First-principles data

r²SCAN predicts that YScTa2N4O2 (#8) (remark: doubtful: it includes the strain energy of another functional's geometry) has an YTaN2O–ScTaN2O mixing energy (Ima2 endmembers as reference) of 4.088 meV atom⁻¹.